TM predicts that Cr4CoRh in Pmma (2 + 2 superlattice) has a near-E_F spin polarization of -0.38 % and a maximum atom-resolved spin moment of 1.150 μB.

LDA (VWN) gives SmOBr (samarium oxybromide) in P4/nmm a near-E_F spin polarization of 99.99 % and a maximum atom-resolved spin moment of 5.138 μB.

DFT-r2SCAN predicts that IrCoGe in P4/nmm has a near-E_F spin polarization of -65.49 % and a maximum atom-resolved spin moment of 1.581 μB.

r²SCAN+D3(BJ) predicts that HfTiBr3Cl3 in P31m (3 + 3 superlattice) (remark: doubtful: the k-mesh, or the interpolation on it, may be too coarse) has a near-E_F spin polarization of 64.00 % and a maximum atom-resolved spin moment of 1.222 μB.

DFT (LDA) predicts that Hf₂Ti₂Fe₃Ir in P4mm (m/n superlattice, m = 2, n = 2) has a near-E_F spin polarization of 12.23 %.

DFT-HSE06 predicts that Ir₃PtCoNi in Pc (m/n superlattice, m = 2, n = 2) (remark: doubtful: the cells may be in different spin or electronic states, so their differences needn't come from the stated change) has a near-E_F spin polarization of -0.31 % and a maximum atom-resolved spin moment of 2.297 μB.

r²SCAN+rVV10 gives a two-dimensional structure of Mn₂Ga₂Se₅ (bilayer, parallel stacking, Se over Ga) (remark: doubtful) a near-E_F spin polarization of 68.21 %.

DFT-r2SCAN gives TiWSi₂O₈ in Imm2 (m/n superlattice, m = 1, n = 1) a near-E_F spin polarization of 31.65 %.